First-principles data

r2SCAN + spin-orbit coupling predicts that holes in LaV3O9 (C2221) has a Seebeck coefficient at 300 K (doping 1e+18 per cm³) of 714 μV/K, a Seebeck coefficient at 300 K (doping 1e+19 per cm³) of 516 μV/K, a Seebeck coefficient at 300 K (doping 1e+20 per cm³) of 318 μV/K and a Seebeck coefficient at 300 K (doping 1e+21 per cm³) of 127 μV/K.
HSE06 + spin-orbit coupling predicts that electrons in HgCdS2 (Pna21) has a Seebeck coefficient at 300 K (doping 1e+18 per cm³) of -232 μV/K, a Seebeck coefficient at 300 K (doping 1e+19 per cm³) of -81 μV/K and a Seebeck coefficient at 300 K (doping 1e+20 per cm³) of -23 μV/K.
r2SCAN+U and HSE06 gives spinel MnFe2O4 (Fd-3m) a strongest infrared line of 304 cm-1, a strongest infrared line's intensity of 3860 km/mol, a total infrared intensity of 5553 km/mol and a highest polar longitudinal frequency of 618 cm-1.
r2SCAN + spin-orbit coupling gives Hf2TiNi4Sb4 (I-42m) (remark: The undoped crystal's own electrons and holes change the coefficient by 10 μV/K or more up to 10¹⁸ per cm³ at 600 K and up to 10¹⁹ at 900 K, and the second set's often at heavier doping and lower temperature too. Those values hang on the gap, and on giving electrons and holes the same relaxation time. HSE06 gives these bands a gap of 0.73 eV) a undoped conductivity over relaxation time (a, 300 K) of 1.6e-05 ×10¹⁸ per Ω m s, a undoped conductivity over relaxation time (a, 600 K) of 0.026 ×10¹⁸ per Ω m s, a undoped conductivity over relaxation time (a, 900 K) of 0.37 ×10¹⁸ per Ω m s, a undoped conductivity over relaxation time (c, 300 K) of 9.9e-06 ×10¹⁸ per Ω m s, a undoped conductivity over relaxation time (c, 600 K) of 0.015 ×10¹⁸ per Ω m s and a undoped conductivity over relaxation time (c, 900 K) of 0.25 ×10¹⁸ per Ω m s.
r2SCAN predicts that Li2PtH6 (Fm-3m) has a theoretical least direct gap with spin-orbit coupling of 4.71 eV.
r2SCAN predicts that Ca4SbAsO (I4mm) (T = 300 K) has a lattice thermal conductivity (a) of 3.9 W/(m K), a lattice thermal conductivity (b) of 3.9 W/(m K) and a lattice thermal conductivity (c) of 2.6 W/(m K).
r2SCAN + spin-orbit coupling gives Ag2HgGeTe2Se2 (C2) (remark: The undoped crystal's own electrons and holes change the coefficient by 10 μV/K or more up to 10¹⁸ per cm³ at 300 K, up to 10¹⁹ at 600 K and up to 10²⁰ at 900 K, and the second set's often at heavier doping and lower temperature too. Those values, of which some even have their sign reversed, hang on the gap, and on giving electrons and holes the same relaxation time. r2SCAN usually makes a gap too narrow. HSE06 gives these bands a gap of 0.46 eV) a undoped conductivity over relaxation time (300 K) of 0.049 ×10¹⁸ per Ω m s, a undoped conductivity over relaxation time (600 K) of 0.53 ×10¹⁸ per Ω m s and a undoped conductivity over relaxation time (900 K) of 1.7 ×10¹⁸ per Ω m s.
r2SCAN gives Ni9Ge2S2 (I-4m2) a highest phonon energy of 50 meV.
r2SCAN+rVV10 predicts that Sn4Te3Se (Cmmm) (remark: has imaginary modes; may be too low, without LO-TO splitting) has a highest phonon frequency of 151 cm-1.
r2SCAN predicts that Ca4Al6O13 (I-43m) has a Frohlich mass (hole) of 18 m_e and a Frohlich mass (electron) of 0.48 m_e.
r2SCAN gives BaY6Si3B6O24F2 (P3m1) an electron Frohlich coupling of 3.30, an electron polaron binding of 232 meV, an electron polaron mass of 2.1 m_e and a mean longitudinal polar phonon of 67 meV.
r2SCAN+rVV10 predicts that V2Te9 (C2/c) has a theoretical least direct gap of 0.51 eV and a theoretical band gap with spin-orbit coupling of 0.43 eV.
r2SCAN gives Ba3Sb2O6 (P-1) a strongest infrared line of 604 cm-1, a strongest infrared line's intensity of 741 km/mol, a total infrared intensity of 6567 km/mol and a highest polar longitudinal frequency of 699 cm-1.
r2SCAN predicts that Pb4Zr2Ta2O13 (P1) (remark: signs depend on the cell's orientation) has a second-harmonic coefficient (d33) of -4.92 pm/V, a second-harmonic coefficient (d16) of -3.61 pm/V, a second-harmonic coefficient (d32) of 2.95 pm/V, a second-harmonic coefficient (d22) of 2.75 pm/V, a second-harmonic coefficient (d11) of -2.29 pm/V and a second-harmonic coefficient (d31) of 2.17 pm/V.
r2SCAN + spin-orbit coupling predicts that electrons in Sr6Y2Al4O15 (C2) has a Seebeck coefficient at 900 K (doping 1e+18 per cm³) of -533 μV/K, a Seebeck coefficient at 900 K (doping 1e+19 per cm³) of -336 μV/K and a Seebeck coefficient at 900 K (doping 1e+20 per cm³) of -155 μV/K.
HSE06 + spin-orbit coupling predicts that LaInSe2 (Amm2) has a undoped carriers of each sign (300 K) of 3.1e+16 per cm³, a undoped carriers of each sign (600 K) of 1.9e+18 per cm³ and a undoped carriers of each sign (900 K) of 9.3e+18 per cm³.